{"compound": "Ga2Ti2O7", "space_group": "C2/c", "system": "interstitial H", "method": "derived from HSE06, and from the study of a defect (r2SCAN, against HSE06's band edges, with one trapped carrier's self-interaction removed), and from the study of a defect (r2SCAN, against HSE06's band edges)", "energy of formation of singly positively charged hydrogen with the Fermi energy at the hydrogen donor level [eV]": 1.18}
{"compound": "La3TaO7", "space_group": "Pnma", "system": "interstitial H", "method": "derived from HSE06, and from the study of a defect (r2SCAN, against HSE06's band edges)", "energy of formation of singly positively charged hydrogen with the Fermi energy at the hydrogen donor level [eV]": 1.68}
{"compound": "LiGa2ZrTa3O13", "space_group": "P21", "system": "H at an interstitial site", "method": "derived from HSE06, and from the study of a defect (r2SCAN, against HSE06's band edges)", "energy of formation of singly positively charged hydrogen with the Fermi energy at the hydrogen donor level [eV]": 1.61}
{"compound": "P3O6N", "space_group": "P-62c", "system": "H at an interstitial site", "method": "derived from HSE06, and from the study of a defect (r2SCAN, against HSE06's band edges, with one trapped carrier's self-interaction removed), and from the study of a defect (r2SCAN, against HSE06's band edges)", "energy of formation of singly positively charged hydrogen with the Fermi energy at the hydrogen donor level [eV]": 1.35}
{"compound": "BeGa2O4", "space_group": "R-3", "system": "H at an interstitial site", "method": "derived from HSE06, and from the study of a defect (r2SCAN, against HSE06's band edges)", "energy of formation of singly positively charged hydrogen with the Fermi energy at the hydrogen donor level [eV]": 2.14}
{"compound": "MgSc2O4", "space_group": "Fd-3m", "system": "interstitial H", "method": "derived from HSE06, and from the study of a defect (r2SCAN, against HSE06's band edges)", "energy of formation of singly positively charged hydrogen with the Fermi energy at the hydrogen donor level [eV]": 2.67}
{"compound": "zinc orthotitanate", "space_group": "P4122", "system": "H at an interstitial site", "method": "derived from HSE06, and from the study of a defect (r2SCAN, against HSE06's band edges, with one trapped carrier's self-interaction removed), and from the study of a defect (r2SCAN, against HSE06's band edges)", "energy of formation of singly positively charged hydrogen with the Fermi energy at the hydrogen donor level [eV]": 2.02}
{"compound": "InAlO3", "space_group": "Pna21", "system": "interstitial H", "method": "derived from HSE06, and from a hydrogen-like model (on r2SCAN's band mass), and from the study of a defect (r2SCAN, against HSE06's band edges)", "energy of formation of singly positively charged hydrogen with the Fermi energy at the hydrogen donor level [eV]": 1.55}